Pb<sub>3</sub>Bi<sub>4</sub>O<sub>9</sub> (space group R3, no. 146), (10-11) facet by DFT-r2SCAN (remark: may be polar) => specific surface energy 0.27 J m⁻²
ordered ZnSb<sub>1.5</sub>As<sub>0.5</sub> (space group P4<sub>1</sub>, no. 76), (001) facet by DFT-r2SCAN => specific surface energy 0.31 J m⁻²
Ta<sub>3</sub>Re<sub>2</sub>B<sub>2</sub> (space group Cmmm, no. 65), (131) facet by DFT-r2SCAN => specific surface energy 3.61 J m⁻²
HgCd2 (space group P63/mmc), (10-13) surface by r2SCAN+rVV10 => specific surface energy 0.63 J m⁻²
4H-germanium, (0001) facet by DFT-r2SCAN => specific surface energy 1.35 J m⁻²; vs experimental value: Ge (Fd-3m): surface energy = 1.06 J/m² ({111} implied)
BaIr<sub>2</sub>Be<sub>2</sub> (space group Fddd, no. 70), (101) facet by DFT-r2SCAN => specific surface energy 1.23 J m⁻²
Cs6TlGaSb4 (space group P21/m), (011) surface by DFT-r2SCAN => specific surface energy 0.17 J m⁻²
GaAlS3 (space group Cm), (31-2) surface by r2SCAN+rVV10 (remark: may be polar) => specific surface energy 0.73 J m⁻²
α-Y<sub>2</sub>TiO<sub>5</sub>, (110) facet by DFT-r2SCAN => specific surface energy 1.07 J m⁻²
CuAlAs<sub>4</sub> (space group P4<sub>1</sub>, no. 76), (110) facet by DFT-r2SCAN (remark: may be polar) => specific surface energy 0.71 J m⁻²
Sr<sub>6</sub>GeN<sub>2</sub>Se (space group Pmn2<sub>1</sub>, no. 31), (010) facet by DFT-r2SCAN => specific surface energy 0.59 J m⁻²
ZrO (zirconium monoxide) (space group C2/m, no. 12), (010) facet by DFT-r2SCAN => specific surface energy 1.32 J m⁻²
LiAsSe2 (space group Cc), (100) surface by r2SCAN+rVV10 (remark: may be polar) => specific surface energy 0.29 J m⁻²
CaOs2O6 (space group P-31m), (10-12) surface by DFT-r2SCAN => specific surface energy 0.94 J m⁻²
K<sub>3</sub>As<sub>4</sub>OBr<sub>2</sub>Cl<sub>4</sub>F<sub>7</sub> (space group P1, no. 1), (001) facet by DFT-r2SCAN => specific surface energy 0.14 J m⁻²
Y<sub>8</sub>CuP<sub>5</sub>S<sub>3</sub> (space group P6<sub>3</sub>/mmc, no. 194), (0001) facet by DFT-r2SCAN => specific surface energy 1.34 J m⁻²